Computed values

When moissanite-6H (carborundum) (initially P63mc) is calculated with DFT (PBE), the calculated smallest direct gap is 3.125 eV. In experiments on SiC (3C, F-43m), the smallest direct gap is 6.0 eV (298 K).
When ZrC (P63/mmc) (started as NiAs type) is calculated with revPBE, the density of states within about 0.2 eV of the Fermi level is 0.284 states/eV per atom and the mean Fermi velocity is 4.260 10⁵ m/s.
When hexagonal indium mononitride (InN) (P6<sub>3</sub>/mmc, no. 194) is calculated with DFT (PBE), the bulk modulus is 141 GPa. As measured, InN (wurtzite, P63mc) has a bulk modulus of 139 GPa (X-ray).
We ran PET-OMAD-S (machine-learned potential) on CuInSn (I4mm) (remark: doubtful: it includes the strain energy of another functional's geometry) and found that its formation energy is 0.1 eV/atom.